{"formula": "alpha-SrSiO3", "sg": "C2/c", "case": "Ge substituting for O (site 4 of 5), 1 in 18", "xc": "WC", "net μ_spin per cell [μB]": 2, "maximum spin magnetic moment on a single atom [μB]": 1.179}
{"formula": "AgGaTeSe", "sg": "I2_12_12_1", "xc": "r²SCAN", "mixing energy relative to AgGaTe2 and AgGaSe2 in the P-4m2 structure [meV atom⁻¹]": 7.506}